Relaxed structures from a DFT study of the step N-H* + SiPh(OMe)3 → N-SiPh(OMe)2* + MeOH on β-Si3N4(0001) with 6.0 NH2 and 6.0 NH per nm²

They can include metastable forms, forms that only their symmetry keeps from distorting, and reference structures, such as a clean host or a free molecule. Many lattices were held, and may come from another functional. Learned potentials proposed many of the starting structures, and made any amorphous part.

A slab (8 C, 55 H, 69 N, 2 O and 46 Si atoms), relaxed in r2SCAN+rVV10 with the first 60 atoms held:
180
Lattice="13.1581 0 0 -6.5791 11.3953 0 0 0 22" pbc="T T F"
H 10.907 0.976 4.75
H 6.859 1.361 4.75
H 1.971 1.461 4.75
H 4.328 4.775 4.75
H 0.28 5.159 4.75
H 8.55 5.26 4.75
H -2.251 8.573 4.75
H 6.859 8.958 4.75
H 1.971 9.058 4.75
H 4.546 1.866 5.11
H -0.657 2.727 5.11
H 9.268 3.005 5.109
H -2.033 5.664 5.11
H 5.922 6.525 5.11
H 2.69 6.803 5.109
H 4.546 9.463 5.11
H -0.657 10.323 5.11
H -3.89 10.602 5.109
N 8.772 0 5.947
Si 10.487 0.212 5.947
Si 7.731 1.378 5.947
Si 1.52 2.207 5.947
N -0.203 2.392 5.947
N 4.609 2.426 5.947
N 8.752 2.779 5.947
N 2.193 3.798 5.947
Si 3.908 4.011 5.947
Si 1.152 5.177 5.947
Si 8.099 6.006 5.947
N -1.97 6.225 5.947
N 6.376 6.19 5.947
N 2.173 6.577 5.947
N -4.386 7.597 5.947
Si -2.672 7.809 5.947
Si 7.731 8.975 5.947
Si 1.52 9.804 5.947
N -0.203 9.989 5.947
N 4.609 10.023 5.947
N -4.406 10.375 5.947
N 4.386 0 7.399
N 10.985 1.02 7.399
N 1.97 1.372 7.399
N 6.782 1.406 7.399
Si 5.059 1.591 7.399
Si -1.152 2.42 7.399
Si 9.251 3.586 7.399
N -2.193 3.798 7.399
N 4.406 4.818 7.399
N 0.203 5.205 7.399
N 8.549 5.171 7.399
Si -1.52 5.39 7.399
Si 5.427 6.218 7.399
Si 2.672 7.384 7.399
N 4.386 7.597 7.399
N -2.173 8.617 7.399
N 1.97 8.969 7.399
N 6.782 9.003 7.399
Si 5.059 9.188 7.399
Si -1.152 10.017 7.399
Si -3.908 11.183 7.399
N -0.219 2.393 8.845
N 4.616 2.414 8.845
N 8.762 2.791 8.844
N -1.961 6.211 8.844
N 6.36 6.189 8.845
N 2.183 6.59 8.845
N -0.219 9.989 8.844
N 4.615 10.008 8.846
N -4.401 10.391 8.844
Si 10.492 0.201 8.851
Si 7.739 1.39 8.851
Si 1.505 2.208 8.852
N 2.193 3.799 8.881
Si 3.913 3.998 8.851
Si 1.159 5.189 8.852
Si 8.085 6.007 8.851
N -4.386 7.597 8.878
Si -2.665 7.797 8.85
Si 7.738 8.987 8.85
Si 1.505 9.803 8.853
N 2.192 11.393 8.877
N 10.993 1.001 10.305
N 1.951 1.378 10.307
N 6.794 1.425 10.303
Si 5.076 1.588 10.306
Si -1.162 2.407 10.308
Si 9.248 3.602 10.305
N 4.41 4.8 10.307
N 0.218 5.223 10.308
N 8.532 5.174 10.303
Si -1.504 5.386 10.306
Si 5.418 6.204 10.306
Si 2.669 7.4 10.304
N -2.169 8.601 10.3
N 1.943 8.967 10.314
N 6.794 9.016 10.304
Si 5.075 9.183 10.305
Si -1.169 10.009 10.302
Si -3.914 11.201 10.304
N 4.382 0.004 10.391
N -2.191 3.798 10.397
N 4.387 7.595 10.402
N -0.159 2.417 11.692
N 4.574 2.451 11.694
N 8.752 2.731 11.688
N 6.424 6.215 11.688
N -2.014 6.253 11.686
N 2.194 6.515 11.696
N -0.167 10.036 11.681
N 4.56 10.049 11.688
N -4.402 10.323 11.686
Si 10.473 0.23 11.768
Si 7.724 1.368 11.764
Si 1.535 2.207 11.771
Si 3.9 4.017 11.767
Si 1.143 5.158 11.771
Si 8.12 6.005 11.767
Si -2.681 7.824 11.764
Si 7.73 8.96 11.761
Si 1.523 9.827 11.766
N 8.77 0.005 11.895
N 2.194 3.797 11.932
N -4.386 7.595 11.921
H 2.992 6.389 12.326
H 4.167 1.817 12.383
H 9.506 2.679 12.374
H -0.507 3.082 12.383
H -2.424 5.622 12.375
H 6.092 6.903 12.366
H 4.174 9.418 12.388
H -3.635 10.259 12.359
H -0.513 10.707 12.368
H 1.865 7.938 12.967
N 10.885 1.112 13.192
N 6.76 1.278 13.195
N 2.103 1.376 13.176
N 4.336 4.937 13.167
N 0.147 5.104 13.181
N 8.685 5.18 13.174
N -2.252 8.739 13.155
N 1.982 8.938 13.179
N 6.731 8.897 13.173
H 1.804 0.417 13.297
H 8.382 4.227 13.321
H 5.319 5.137 13.298
H -0.508 5.862 13.318
H -1.274 8.952 13.294
H 6.087 9.667 13.3
H 11.863 1.304 13.361
H 6.124 2.04 13.39
H 10.421 0.725 14.007
H 7.315 1.024 14.005
H 2.019 1.904 14.035
H 3.901 4.626 14.026
H 0.655 4.903 14.033
H 8.659 5.722 14.027
H -2.67 8.431 14.023
H 7.248 8.709 14.023
H 4.319 7.625 14.292
Si 1.878 9.251 14.842
O 2.319 10.827 15.072
C 4.229 8.076 15.285
H 4.751 9.041 15.276
H -0.476 10.998 15.373
C 0.219 8.972 15.644
O 2.867 8.232 15.667
C -0.717 10.009 15.756
H 4.714 7.424 16.016
H 0.566 6.888 16.059
C -0.147 7.706 16.121
H 9.384 0.984 16.313
C -1.968 9.793 16.324
H -2.677 10.612 16.395
C 2.486 11.337 16.392
C -1.4 7.481 16.679
C -2.313 8.527 16.783
H 3.247 10.772 16.941
H -1.664 6.491 17.04
H 1.549 11.296 16.958
H -3.29 8.355 17.225

A slab (8 C, 55 H, 69 N, 2 O and 46 Si atoms), relaxed in rev-vdW-DF2 with the first 60 atoms held:
180
Lattice="13.1581 0 0 -6.5791 11.3953 0 0 0 22" pbc="T T F"
H 10.907 0.976 4.75
H 6.859 1.361 4.75
H 1.971 1.461 4.75
H 4.328 4.775 4.75
H 0.28 5.159 4.75
H 8.55 5.26 4.75
H -2.251 8.573 4.75
H 6.859 8.958 4.75
H 1.971 9.058 4.75
H 4.546 1.866 5.11
H -0.657 2.727 5.11
H 9.268 3.005 5.109
H -2.033 5.664 5.11
H 5.922 6.525 5.11
H 2.69 6.803 5.109
H 4.546 9.463 5.11
H -0.657 10.323 5.11
H -3.89 10.602 5.109
N 8.772 0 5.947
Si 10.487 0.212 5.947
Si 7.731 1.378 5.947
Si 1.52 2.207 5.947
N -0.203 2.392 5.947
N 4.609 2.426 5.947
N 8.752 2.779 5.947
N 2.193 3.798 5.947
Si 3.908 4.011 5.947
Si 1.152 5.177 5.947
Si 8.099 6.006 5.947
N -1.97 6.225 5.947
N 6.376 6.19 5.947
N 2.173 6.577 5.947
N -4.386 7.597 5.947
Si -2.672 7.809 5.947
Si 7.731 8.975 5.947
Si 1.52 9.804 5.947
N -0.203 9.989 5.947
N 4.609 10.023 5.947
N -4.406 10.375 5.947
N 4.386 0 7.399
N 10.985 1.02 7.399
N 1.97 1.372 7.399
N 6.782 1.406 7.399
Si 5.059 1.591 7.399
Si -1.152 2.42 7.399
Si 9.251 3.586 7.399
N -2.193 3.798 7.399
N 4.406 4.818 7.399
N 0.203 5.205 7.399
N 8.549 5.171 7.399
Si -1.52 5.39 7.399
Si 5.427 6.218 7.399
Si 2.672 7.384 7.399
N 4.386 7.597 7.399
N -2.173 8.617 7.399
N 1.97 8.969 7.399
N 6.782 9.003 7.399
Si 5.059 9.188 7.399
Si -1.152 10.017 7.399
Si -3.908 11.183 7.399
Si 10.494 0.207 8.868
Si 7.732 1.388 8.867
Si 1.51 2.203 8.868
N -0.218 2.395 8.857
N 4.614 2.413 8.857
N 8.764 2.789 8.856
N 2.193 3.799 8.899
Si 3.916 4.005 8.867
Si 1.152 5.188 8.868
Si 8.09 6.001 8.867
N -1.963 6.211 8.857
N 6.36 6.191 8.857
N 2.184 6.589 8.858
N -4.386 7.597 8.896
Si -2.662 7.803 8.866
Si 7.731 8.986 8.866
Si 1.509 9.797 8.871
N -0.219 9.991 8.856
N 4.613 10.008 8.858
N -4.4 10.389 8.856
N 2.193 11.393 8.896
N 10.999 1 10.333
N 1.947 1.375 10.336
N 6.793 1.431 10.331
Si 5.07 1.595 10.331
Si -1.153 2.41 10.334
Si 9.246 3.593 10.331
N 4.415 4.798 10.336
N 0.217 5.228 10.338
N 8.529 5.17 10.332
Si -1.51 5.393 10.333
Si 5.427 6.206 10.332
Si 2.666 7.39 10.331
N -2.163 8.599 10.329
N 1.938 8.963 10.346
N 6.792 9.022 10.333
Si 5.068 9.19 10.331
Si -1.16 10.011 10.328
Si -3.916 11.192 10.331
N 4.383 0.004 10.414
N -2.19 3.798 10.421
N 4.387 7.595 10.426
N -0.164 2.42 11.74
N 4.574 2.444 11.741
N 8.757 2.735 11.736
N -2.014 6.247 11.734
N 6.419 6.218 11.736
N 2.2 6.518 11.746
N -0.173 10.041 11.73
N 4.558 10.043 11.735
N -4.398 10.327 11.734
Si 10.479 0.237 11.812
Si 7.716 1.371 11.808
Si 1.538 2.199 11.816
Si 3.906 4.021 11.811
Si 1.135 5.159 11.816
Si 8.123 5.998 11.811
Si -2.676 7.831 11.807
Si 7.722 8.962 11.804
Si 1.525 9.82 11.813
N 8.771 0.006 11.942
N 2.195 3.797 11.981
N 8.771 7.595 11.969
H 4.14 1.802 12.422
H 9.532 2.663 12.415
H -0.506 3.112 12.423
H -2.454 5.608 12.414
H 3.015 6.374 12.368
H 6.095 6.934 12.404
H 4.14 9.403 12.423
H -3.609 10.241 12.398
H -0.512 10.743 12.405
H 1.888 7.918 13.017
N 10.883 1.133 13.244
N 6.741 1.267 13.247
N 2.123 1.366 13.229
N 4.336 4.957 13.219
N 0.129 5.09 13.233
N 8.705 5.173 13.227
N -2.258 8.766 13.202
N 1.998 8.929 13.235
N 6.712 8.883 13.224
H 1.832 0.395 13.348
H 5.327 5.167 13.345
H -1.273 8.993 13.337
H 11.868 1.338 13.413
H 6.091 2.029 13.44
H 8.41 4.207 13.374
H -0.544 5.846 13.364
H 6.053 9.653 13.351
H 10.42 0.733 14.066
H 7.306 1.017 14.064
H 2.028 1.9 14.095
H 3.903 4.631 14.085
H 0.646 4.901 14.094
H 8.666 5.723 14.086
H -2.676 8.446 14.078
H 7.241 8.701 14.08
H 4.341 7.598 14.407
Si 1.872 9.244 14.911
O 2.325 10.833 15.149
C 4.226 8.033 15.414
H 4.774 8.993 15.448
H -0.493 11.01 15.447
C 0.199 8.968 15.707
O 2.85 8.209 15.757
C -0.735 10.013 15.829
H 0.541 6.868 16.108
H 4.674 7.347 16.152
C -0.173 7.695 16.177
H 9.361 1.004 16.401
C -1.991 9.798 16.402
H -2.702 10.626 16.483
C 2.484 11.341 16.477
C -1.432 7.47 16.736
C -2.344 8.524 16.852
H 3.266 10.788 17.027
H -1.702 6.471 17.092
H 1.543 11.277 17.052
H -3.328 8.351 17.297

A slab (8 C, 55 H, 69 N, 2 O and 46 Si atoms), relaxed in PBEsol with the first 60 atoms held:
180
Lattice="13.1581 0 0 -6.5791 11.3953 0 0 0 22" pbc="T T F"
H 10.907 0.976 4.75
H 6.859 1.361 4.75
H 1.971 1.461 4.75
H 4.328 4.775 4.75
H 0.28 5.159 4.75
H 8.55 5.26 4.75
H -2.251 8.573 4.75
H 6.859 8.958 4.75
H 1.971 9.058 4.75
H 4.546 1.866 5.11
H -0.657 2.727 5.11
H 9.268 3.005 5.109
H -2.033 5.664 5.11
H 5.922 6.525 5.11
H 2.69 6.803 5.109
H 4.546 9.463 5.11
H -0.657 10.323 5.11
H -3.89 10.602 5.109
N 8.772 0 5.947
Si 10.487 0.212 5.947
Si 7.731 1.378 5.947
Si 1.52 2.207 5.947
N -0.203 2.392 5.947
N 4.609 2.426 5.947
N 8.752 2.779 5.947
N 2.193 3.798 5.947
Si 3.908 4.011 5.947
Si 1.152 5.177 5.947
Si 8.099 6.006 5.947
N -1.97 6.225 5.947
N 6.376 6.19 5.947
N 2.173 6.577 5.947
N -4.386 7.597 5.947
Si -2.672 7.809 5.947
Si 7.731 8.975 5.947
Si 1.52 9.804 5.947
N -0.203 9.989 5.947
N 4.609 10.023 5.947
N -4.406 10.375 5.947
N 4.386 0 7.399
N 10.985 1.02 7.399
N 1.97 1.372 7.399
N 6.782 1.406 7.399
Si 5.059 1.591 7.399
Si -1.152 2.42 7.399
Si 9.251 3.586 7.399
N -2.193 3.798 7.399
N 4.406 4.818 7.399
N 0.203 5.205 7.399
N 8.549 5.171 7.399
Si -1.52 5.39 7.399
Si 5.427 6.218 7.399
Si 2.672 7.384 7.399
N 4.386 7.597 7.399
N -2.173 8.617 7.399
N 1.97 8.969 7.399
N 6.782 9.003 7.399
Si 5.059 9.188 7.399
Si -1.152 10.017 7.399
Si -3.908 11.183 7.399
N 8.764 2.785 8.85
Si 10.493 0.208 8.86
Si 7.732 1.387 8.86
Si 1.511 2.204 8.861
N -0.215 2.397 8.851
N 4.61 2.414 8.85
N 2.192 3.8 8.898
Si 3.914 4.005 8.86
Si 1.151 5.187 8.862
Si 8.091 6.001 8.861
N -1.967 6.212 8.851
N 6.363 6.195 8.851
N 2.184 6.586 8.853
N -4.386 7.597 8.897
Si -2.663 7.804 8.86
Si 7.732 8.985 8.859
Si 1.511 9.797 8.867
N -0.216 9.992 8.851
N 4.608 10.009 8.851
N -4.398 10.385 8.85
N 2.192 11.393 8.895
N 11.007 1.001 10.318
N 1.945 1.367 10.322
N 6.785 1.436 10.317
Si 5.061 1.595 10.323
Si -1.149 2.415 10.325
Si 9.25 3.586 10.322
N 4.423 4.802 10.32
N 0.21 5.236 10.324
N 8.525 5.16 10.318
Si -1.517 5.392 10.323
Si 5.43 6.213 10.323
Si 2.668 7.386 10.325
N -2.155 8.6 10.318
N 1.937 8.957 10.337
N 6.786 9.028 10.318
Si 5.062 9.19 10.32
Si -1.155 10.016 10.32
Si -3.913 11.186 10.322
N 4.383 0.003 10.407
N -2.19 3.798 10.41
N 4.386 7.596 10.417
N -0.161 2.437 11.73
N 4.552 2.439 11.73
N 8.775 2.716 11.724
N -2.038 6.239 11.723
N 6.423 6.238 11.725
N 2.203 6.516 11.742
N 4.542 10.039 11.722
N -0.167 10.055 11.721
N -4.384 10.312 11.724
Si 10.474 0.239 11.787
Si 7.718 1.363 11.781
Si 1.54 2.206 11.791
Si 3.9 4.026 11.786
Si 1.135 5.159 11.795
Si 8.125 6.001 11.786
Si -2.682 7.83 11.786
Si 7.721 8.957 11.781
Si 1.53 9.817 11.801
N 8.77 0.003 11.93
N 2.194 3.801 11.963
N 8.77 7.595 11.956
H 3.037 6.322 12.337
H 4.03 1.806 12.369
H 9.582 2.569 12.363
H -0.456 3.196 12.375
H -2.564 5.606 12.358
H 6.143 7.017 12.354
H 4.053 9.402 12.372
H -3.567 10.159 12.351
H -0.462 10.818 12.36
H 1.929 7.901 12.961
H 1.92 0.348 13.19
N 10.88 1.164 13.189
N 2.152 1.347 13.166
N 6.705 1.267 13.187
H 8.503 4.147 13.206
N 4.344 4.992 13.156
N 0.09 5.074 13.171
N 8.732 5.145 13.162
H 5.331 5.269 13.188
H -0.654 5.779 13.196
N -2.249 8.791 13.153
N 2.019 8.917 13.206
N 6.677 8.87 13.163
H -1.268 9.08 13.2
H 5.959 9.6 13.207
H 11.862 1.431 13.291
H 5.986 1.993 13.264
H 10.48 0.739 14.033
H 7.25 1.155 14.046
H 2.003 1.809 14.064
H 3.994 4.661 14.056
H 0.567 4.985 14.069
H 8.637 5.619 14.06
H -2.586 8.468 14.061
H 7.168 8.755 14.051
H 4.417 7.531 14.369
Si 1.968 9.215 14.887
H -0.494 10.906 15.017
O 2.53 10.767 15.115
C 4.275 7.927 15.392
H 4.85 8.87 15.482
O 2.906 8.123 15.698
C -0.655 10.039 15.673
C 0.334 9.048 15.783
H 4.69 7.199 16.111
H -2.617 10.72 16.263
H 9.566 0.923 16.384
C -1.861 9.934 16.366
C 2.626 11.276 16.439
C 0.07 7.943 16.609
H 0.839 7.169 16.723
H 1.645 11.269 16.951
H 3.338 10.689 17.05
C -2.105 8.826 17.177
C -1.138 7.827 17.294
H -3.051 8.742 17.723
H -1.324 6.956 17.932
